Q: What does r2SCAN give for argon diffusing interstitially in zinc-blende ZnSe (q=0)?
A: The 3D migration barrier is 0.57 eV.

Q: What does r2SCAN+rVV10 with HSE06 band edges give for the point defect C<sub>As</sub> in Ba<sub>2</sub>MgAs<sub>2</sub> in Cmc2<sub>1</sub>, No. 36 (under growth conditions most conducive to the defect, on the 4a site at (0, 0.17, 0.71))?
A: The E<sub>form</sub> at the VBM (q = +1) is 2.31 eV, the E<sub>form</sub> at the VBM (q = 0) is 2.36 eV and the E<sub>form</sub> at the VBM (q = -1) is 3.22 eV.

Task: estimate the r2SCAN with HSE06 band edges result for the point defect W<sub>Nb</sub> in LiNb<sub>3</sub>O<sub>8</sub> in Cmcm, No. 63 (at (0, 0.13, 0.56), Wyckoff 8f) (remark: further charges may be stable; Its formation energy is below zero at every Fermi level, so either the crystal takes up this defect in bulk, or a competing phase that would limit it isn't listed).
Answer: unpaired electron number in the q = +1 state 0.00 and unpaired electron number in the q = 0 state 1

Q: What does r2SCAN give for a (021) slab of AgZn<sub>3</sub>InS<sub>5</sub> in P1, No. 1 (outermost layer AgZn<sub>3</sub>InS<sub>5</sub>, subsurface S, from the bulk band edges)?
A: The E<sub>vac</sub> − E<sub>CBM</sub> is 4.40 eV.

Q: What does HSE06 give for the point defect Bi<sub>i</sub> in Bi<sub>12</sub>TiO<sub>20</sub> in I23, No. 197?
A: The E(3+/+) - E<sub>VBM</sub> is 2.57 eV and the E<sub>CBM</sub> - E(3+/+) is 0.96 eV.

Task: estimate the HSE06 result for a (001) slab of Zn<sub>2</sub>SnGeP<sub>4</sub> in I-4, No. 82 (outermost layer a half-occupied layer of P, subsurface ZnSn, from the bulk band edges).
Answer: E<sub>vac</sub> − E<sub>CBM</sub> 3.78 eV

Task: estimate the HSE06 result for a (100) slab of SrSi<sub>7</sub>N<sub>10</sub> in Pc, No. 7 (outermost layer a half-occupied layer of Sr, subsurface N, from the bulk band edges).
Answer: E<sub>vac</sub> − E<sub>CBM</sub> 0.89 eV

Task: estimate the r2SCAN result for a (11-21) slab of YPtSn in P-62m, No. 189 (outermost layer PtSn, subsurface Y).
Answer: E<sub>vac</sub> − E<sub>F</sub> 4.23 eV

Q: What does DD-RSH-CAM give for the point defect Al<sub>Zr</sub> in HfZrO<sub>4</sub> in Cmmm, No. 65?
A: The PL FWHM (300 K, electron capture, initial charge 0) is 0.81 eV.

Task: estimate the HSE06 result for the P<sub>N</sub>–P<sub>N</sub> pair in hexagonal GaN.
Answer: pair binding energy (> 0 is attractive) for P<sub>N</sub><sup>•</sup> + P<sub>N</sub><sup>•</sup> -> (P<sub>N</sub>-P<sub>N</sub>)<sup>••</sup> 1.34 eV and pair binding energy (> 0 is attractive) for P<sub>N</sub><sup>×</sup> + P<sub>N</sub><sup>×</sup> -> (P<sub>N</sub>-P<sub>N</sub>)<sup>×</sup> -0.02 eV

Task: estimate the r2SCAN result for a (110) slab of YbMo<sub>2</sub>Al<sub>4</sub> in I4/mmm, No. 139 (outermost layer YbAl<sub>2</sub>, subsurface Al and, on the other side, outermost layer Al, subsurface 2 Mo).
Answer: avg. surface energy γ<sub>s</sub> 1.75 J/m2 and directionally averaged mean tensile surface stress f 2.8 N/m

Q: What does DD-RSH-CAM give for the point defect Va<sub>O</sub> in La<sub>2</sub>Pd<sub>2</sub>O<sub>5</sub> in P4<sub>2</sub>/m, No. 84 (atomic position 2e: 0, 0, 0.25) (remark: further charges may be stable)?
A: The E(2+/+) - E<sub>VBM</sub> is 2.46 eV and the E<sub>CBM</sub> - E(2+/+) is 1.31 eV.

Task: estimate the r2SCAN with HSE06 band edges result for the point defect Ba<sub>K</sub> in KBOF<sub>2</sub> in P2<sub>1</sub>/c, No. 14 (lattice site 4e (0.35, 0.72, 0.85), growth environment where the defect forms most readily) (remark: further charges may be stable).
Answer: E<sub>form</sub> at the VBM (q = +1) -3.87 eV and E<sub>form</sub> at the VBM (q = 0) 2.74 eV

Q: What does r2SCAN give for a neutral Ir vacancy in BaIrIn4 in Pmma (Ir-rich)?
A: The ΔE<sub>f</sub> without atomic relaxation is 1.53 eV and the ΔM<sub>tot</sub> is 0.0 Bohr magnetons.

Q: What does r2SCAN+U give for a random solid solution of V<sub>0.25</sub>Ti<sub>0.75</sub>O<sub>2</sub> in Pnma, No. 62?
A: The ΔE<sub>f</sub> is -3.03 eV atom⁻¹.

Q: What does PBE0 give for the C<sub>O</sub>–F<sub>O</sub> pair in bixbyite In<sub>2</sub>O<sub>3</sub> (remark: the host may rearrange around C_O–F_O(+5); C_O–F_O(+5) may not be converged)?
A: The E(5+/3+) - E<sub>VBM</sub> is 2.18 eV.

Task: estimate the HSE06 result for the point defect O<sub>N</sub> in ScWN<sub>3</sub> in P2<sub>1</sub>/m, No. 11 (atomic position 2e: 0.21, 0.25, 0.61).
Answer: E(+/0) - E<sub>VBM</sub> 2.13 eV and E<sub>CBM</sub> - E(+/0) 0.45 eV

Q: What does r2SCAN+rVV10 with HSE06 band edges give for the point defect Cu<sub>Be</sub> in Cu<sub>2</sub>BeSiTe<sub>4</sub> in I-42m, No. 121 (optimal growth conditions for forming the defect)?
A: The formation energy ΔE<sub>f</sub> with the Fermi level at the center of the bandgap is -0.29 eV.

Task: estimate the r2SCAN result for a (210) slab of HfOS in P2<sub>1</sub>3, No. 198 (outermost layer O, subsurface OS).
Answer: displacement of surface oxygen atoms away from the middle of the slab -0.15 angstrom

Task: estimate the HSE06 result for the point defect Sb<sub>Dy</sub> in cubic Dy<sub>2</sub>O<sub>3</sub> (8a (0, 0, 0)) (remark: 4f levels left out).
Answer: E(2+/0) - E<sub>VBM</sub> 3.16 eV, E<sub>CBM</sub> - E(2+/0) 2.33 eV, E(0/2-) - E<sub>VBM</sub> 4.50 eV and E<sub>CBM</sub> - E(0/2-) 0.99 eV

Q: What does r2SCAN give for the Cl<sub>C</sub>–Si<sub>C</sub> pair in 4H-SiC?
A: The E(3+/2+) - E<sub>VBM</sub> is 1.35 eV, the E(2+/+) - E<sub>VBM</sub> is 1.81 eV, the E(+/0) - E<sub>VBM</sub> is 2.08 eV and the E(0/-) - E<sub>VBM</sub> is 2.38 eV.

Q: What does DD-RSH-CAM give for Sn on Bi's site in LuBi3O6 in R-3?
A: The E(+/-) - E<sub>VBM</sub> is 3.06 eV and the E<sub>CBM</sub> - E(+/-) is 1.04 eV.

Task: estimate the r2SCAN with HSE06 band edges result for the point defect Cl<sub>S</sub> in IrPS in P2<sub>1</sub>3, No. 198 (optimal growth conditions for forming the defect) (remark: further charges may be stable).
Answer: E<sub>form</sub> at the VBM (q = +1) 0.01 eV and E<sub>form</sub> at the VBM (q = 0) 2.17 eV

Task: estimate the r2SCAN+rVV10 result for SrSI in C2/m, No. 12.
Answer: nearest-neighbour S–S distance 2.13 angstrom, nearest-neighbour Sr–S distance 3.00 angstrom and nearest-neighbour Sr–I distance 3.30 angstrom